Calculated properties

DFT-HSE06 run on RbCl2 (space group I4/mmm), (100) surface, 4.5 Å film finished: computed E_g (direct) = 3.966 eV
MS0 run on tetragonal Pt4PdZn5(110) slab (space group P4/mmm), t_film = 8.0 Å (remark: doubtful: it includes the strain energy of another functional's geometry) finished: surface energy per unit area = 1.84 J/m^2
PBEsol+DMFT run on MnZn3Te4 (space group P-42m), P substituting for Te, 1 in 16 finished: largest screened d-shell local moment in the paramagnetic phase = 4.729 μB, largest equal-time local magnetic moment of any d shell = 4.760 μB
DFT-HSE06 run on cubic Ra2CaWO6 (space group Fm-3m) finished: computed energy gap = 4.23 eV
PET-MAD-S 1.6 (machine-learned potential) run on Ga4N2PAs (space group Amm2), Si substituting for As, 1 in 6 finished: substitution energy E_sub = 1.14 eV
DFT-r2SCAN run on tetragonal Fe3ZnAl4 (space group P4/mmm), gallium incorporated on the zinc sublattice, 1 of 4 replaced (remark: doubtful) finished: lattice parameter a = 4.038 Å, length of lattice vector c = 6.314 Å, mean distance between the dopant and its 14 nearest neighbours = 2.803 Å, atomic volume change ΔΩ/Ω_0 = 0.474 %
MS-B86bl run on cubic Mg3Co4Si4 (space group I-43m), cadmium incorporated on the magnesium sublattice, 1 of 12 replaced finished: DOS within ~0.4 eV of E_F = 0.417 states/eV per atom
OFR2 run on hexagonal CdO (space group P6_3/mmc) finished: computed energy gap = 0.00 eV [lab value: CdO (Fm-3m): optical gap = 2.1 eV (mostly optical data, may exceed electronic gap)]
DFT (LDA) run on monoclinic InGeTe3(100) slab (space group P2_1/m), t_film = 11.1 Å finished: DOS within ~0.2 eV of E_F = 0.417 states/eV per atom
DFT-r2SCAN run on monoclinic Li2Cu2TeO6 (space group C2/m) finished: highest spin magnetic moment among all atomic sites = 0.653 μB
r2SCAN+rVV10 run on PdSiS3 (space group C2/m), Bi substituting for Pd, 1 in 6 (remark: doubtful) finished: total spin moment per cell = 1 μB, highest spin magnetic moment among all atomic sites = 0.489 μB
rev-vdW-DF2 run on rhombohedral Sc4Cu2GaAl (space group R-3m), lead incorporated on the aluminum sublattice, 1 of 4 replaced finished: DOS within ~0.4 eV of E_F = 0.735 states/eV per atom
DFT-HSE06 run on monoclinic Sc6N5 (space group C2/m) finished: heat of formation = -1.93 eV atom⁻¹
DFT-PBEsol run on orthorhombic Mg8Ag2In (space group Imm2), cadmium incorporated on the indium sublattice, 1 of 4 replaced finished: substitution energy E_sub = -0.01 eV
DFT-HSE06 run on cubic MgZrPtAg (space group F-43m) (remark: doubtful: it includes the strain energy of another functional's geometry) finished: heat of formation = -0.63 eV atom⁻¹
r2SCAN+rVV10 run on monoclinic InGaPAs (space group P2), cadmium incorporated on the indium sublattice (site 1 of 2), 1 of 6 replaced finished: computed widest gap in the density of states around E_F = 0.719 eV, computed HOMO-LUMO gap = 0.000 eV